DFT results

optB88-vdW//rev-vdW-DF2 run on CH3CHC(O)CHCHC adsorbate on Rh(211) (remark: the same calculation in rev-vdW-DF2 missed its lab check) finished: formation energy referenced to gas-phase CH4, H2O and H2 = 5.03 eV